| Crystal | System | Method | Remark | Result |
|---|---|---|---|---|
| bare (1-102)-oriented α-Al2O3 surface | etch step *OH + *OH → *O + H2O(g) (H2O forming from OH and a neighbouring OH; once the site has reacted with 2 HF), supercell cross-section 1.22 nm² | r2SCAN+rVV10 | not checked against measurements; other bonds change too; the initial surface may have a lower form | reaction energy (to the separated products, at the best site found) 2.28 eV |
| zinc in place of an titanium atom in amorphous Ti42C17N41 | mean value over the sites sampled | RPBE on r2SCAN geometries | not checked against measurements; a learned potential made the glass; some hops differ from the host atom's; sites were chosen for an easy hop of the host's atom | binding energy to a neighbouring Ti vacancy (positive if they attract) 0.22 eV |